First-principles data

* bare Mo(110), surface Mo atom (bonded to 10 Mo, and to 3 C of the adsorbate; 0.1 Å above the adsorbate-free surface's top heavy atom) beside the adsorbed product of the step CoCp2 → Co(C5H5)* + C5H5*, coverage 0.89 per nm²: r²SCAN ΔSCF on r²SCAN+rVV10 geometries (remark: its lab check passed, but had no case like this; the product may have lower forms) core-level Mo 3d5/2 binding energy (from the Fermi level, calibrated to one measured line) 227.78 eV, core-level Mo 3d5/2 binding-energy shift (relative to the substrate's own line) -0.11 eV, initial-state part of the Mo 3d5/2 shift (relative to the substrate's own line) -0.01 eV, final-state (screening) part of the Mo 3d5/2 shift (relative to the substrate's own line) -0.10 eV
* elementary step CF2C(O)CC(CF2)O* → CF2C(O)CC(CF)O* + F* on the Al/Cu-terminated η2-CuAl(001) surface, with cell axes ordered b < c < a: harmonic transition-state theory on rev-vdW-DF2 (remark: this method missed its lab check on barriers; the saddle has no imaginary mode on a rigid slab) log10 of the forward rate constant in s⁻¹ (200 °C) 9.4, log10 of the forward rate constant in s⁻¹ (300 °C) 9.9, log10 of the forward rate constant in s⁻¹ (400 °C) 10.2, log10 of the backward rate constant in s⁻¹ (300 °C, per site at unit coverages) -4.5
* vapor-phase oxidative addition (OA) step CuI + CH3OH → CuH(CH3O)I: transition-state theory with Eckart tunneling on r²SCAN-D4//ωB97X-D3(BJ) (remark: the same calculation in ωB97M-V missed its lab check on rates; needs a change of spin, so may be far slower; may be far slower at low pressure; a path in another spin may be far faster) log10 of the rate constant in cm³ molecule⁻¹ s⁻¹ (100 °C, triplet path, high-pressure limit) -39.4, log10 of the rate constant in cm³ molecule⁻¹ s⁻¹ (200 °C, triplet path, high-pressure limit) -33.8, log10 of the rate constant in cm³ molecule⁻¹ s⁻¹ (300 °C, triplet path, high-pressure limit) -30.0, log10 of the rate constant in cm³ molecule⁻¹ s⁻¹ (400 °C, triplet path, high-pressure limit) -27.3
* an extra Ti atom in amorphous Al2O3, mean over cells' lowest sites: PBEsol on r²SCAN geometries (remark: not checked against measurements; a learned potential made the glass; charge or spin leaves the guest in some cells; an electronic state is unsure) transition level above valence band (+2/+1) 2.70 eV, transition level above valence band (+1/0) 3.64 eV
* monoclinic Ga2O3, Li_Ga-Si_Ga, lowest formation energy configuration for each q: DD-r²SCAN (remark: not checked against measurements) transition level above valence band (+1/0) 1.95 eV, pressure coefficient of the transition level's height above the valence band (+1/0) -3 meV/GPa, pressure coefficient of the transition level's depth below the conduction band (+1/0) 48 meV/GPa
* CH3CH(CH3)OH* dissociation to CH3CH(CH3)O* + H* on Cl/Ir(111) with 7.8 Cl atoms/nm², in-plane cell area 1.03 nm²: rev-vdW-DF2 (remark: the barrier may be too high, as the path starts above the reactants' lowest state; the search may have missed a lower arrangement of the layer) O-H distance in the transition state (breaking bond) 1.49 Å, magnitude of the transition state's imaginary frequency (rigid slab) 621 cm-1, net Bader charge on the adsorbate in the transition state -0.10 e, zero-point correction to the forward barrier -0.20 eV
* HfSiO4 (I41/amd, tetragonal), Pd_i defect: DD-RSH-CAM (remark: a lower state may be missing; less sure for a partly filled d or f shell; this method missed its lab check) transition level above valence band (+1/0) 4.89 eV, transition level below conduction band (+1/0) 4.01 eV, transition level above valence band (0/-2) 6.89 eV, transition level below conduction band (0/-2) 2.01 eV
* S at the (21-31) twin boundary in hcp Ru, solute concentration at the boundary of 1 atom/0.93 nm²: r2SCAN (remark: not checked against measurements; the host has moments that may be an artifact) free-surface segregation energy from a substitutional site in bulk Ru (negative if bound) (solute at its most stable site on either fracture surface) -5.10 eV
* cubic Y2O3 (Ia-3, cubic), vanadium atom occupying an Y lattice site, Y sublattice position coordinated by 6 O atoms, mean separation 2.28 Å, total spin magnetization 1 μB (charge state +1), 2 μB (charge state 0): DD-r²SCAN (remark: such values missed their lab check) relaxation energy (charge +1, from the geometry of charge 0) 1.25 eV, Huang Rhys factor (charge +1, from the geometry of charge 0) 20, effective phonon energy (charge +1, along the +1/0 configuration coordinate) 58 meV, relaxation energy (charge 0, from the geometry of charge +1) 1.31 eV, Huang Rhys factor (charge 0, from the geometry of charge +1) 24, effective phonon energy (charge 0, along the +1/0 configuration coordinate) 52 meV
* a-InGaZnO (In:Ga:Zn = 4:1:1), In atom (bonded to 6 O; 3.32 Å from the defect) at an O vacancy with one H 4.1 Å away (charge -1; as H on metal; the missing O was bonded to 3 In and 1 Ga; the metals nearest to the vacant site are In at 1.6 Å, In at 1.7 Å, In at 2.5 Å, In at 3.3 Å and In at 3.4 Å): r2SCAN (remark: not checked against measurements; a learned potential made the glass; it may ionize in a larger cell; metals trap two of the electrons, and in HSE06 such forms are almost never as stable as charge +1; without the cell's charged background, about 0.2 eV higher per unit of positive charge; with the core hole its sign may differ) initial-state In 1s binding-energy shift (relative to its element's mean in the defect-free film) 0.03 eV, initial-state In 1s binding-energy shift (relative to the same atom without the defect) -0.09 eV
* one oxygen atom introduced into the amorphous Ti60Ni40 structure, one periodic cell, energetically preferred site, d(Ti) = 1.99, 2.07, 2.07, 2.11, 2.14, 2.19 Å, ZPE-uncorrected: r2SCAN (remark: not checked against measurements; a learned potential made the glass) solution energy at the most stable site (per atom, from triplet O2 gas) -5.92 eV
* perfect crystal of C11b MoSi2, strained along the (103) normal at 0 K, transverse cell clamped, shear-free, in the smallest cell so no slip can occur: RPBE (remark: not checked against measurements) ideal tensile strength (the highest normal stress) 36.6 GPa
* NH3-assisted hydrolysis of the Si–O bond of Si(OH)2–O in the cyclic cluster Si(OH)2O(SiH2O)3 modelling SiO2, in aqueous solution, associative pathway, 3 additional explicit waters, etchant concentration 1 mol/L: r²SCAN-D4/SMD//B3LYP-D4 (remark: this method missed its lab check; the change with temperature is unreliable) log10 of the Eyring rate per bond in s⁻¹ (80 °C, 1 mol/L of etchant) 3.0
* Al-Ca compound Al2Ca (Fd-3m, cubic), reconfigured defect derived from C substituting for Ca: PBEsol (remark: not checked against measurements; a host atom left its site as it relaxed) formation energy relative to that of C's most stable site (extreme Al-rich limit, where a native defect costs no energy) 0.42 eV, formation energy relative to that of C's most stable site (extreme Ca-rich limit, where a native defect costs no energy) 2.43 eV, formation energy relative to that of C's most stable site (chemical potentials midway between their two extremes) 1.43 eV
* interstitial Ga near a-SiO2 on a-InGaZnO4, model 2, 7.0 Å into the amorphous InGaZnO4 from interface 2, bonded to 4 O at charge +3: HSE06 (remark: one site in one model; the defect moves or rebonds away from this site) net spin moment (charge state +3) 0.00 μB, length of the Ga atom's shortest bond, to O (charge state +3) 1.825 Å, intrinsic atomic orbital (IAO) charge of the Ga atom (charge state +3) 1.06 e
* amorphous Ga-Zn mixed oxide with a molar Ga-to-Zn ratio of 5:1, O atom (neighbours Ga at 1.86 Å (which has 4 O), Ga at 1.90 Å (3 O), Ga at 1.92 Å (5 O); 3.07 Å from the defect) at an O vacancy holding one H (charge 0; as H on metal; the missing O was bonded to 3 Ga and 1 Zn; nearest metals Ga at 1.6 Å, Ga at 1.9 Å, Ga at 2.0 Å, Zn at 2.6 Å and Ga at 3.5 Å): r2SCAN (remark: not checked against measurements; a learned potential made the glass; this form is never the stable one in HSE06) isotropic ¹⁷O hyperfine coupling -61.3 MHz, principal ¹⁷O hyperfine value (smallest in size) -46.3 MHz, principal ¹⁷O hyperfine value (middle in size) -46.8 MHz, principal ¹⁷O hyperfine value (largest in size) -90.9 MHz